Calculated properties

DFT-PBE gives TaNb3As2P2 (#8) (-2.4% uniaxial strain along [010]) a strain energy per atom of 6.455 meV/atom and a uniaxial stress σ (positive in tension) of -5.186 GPa.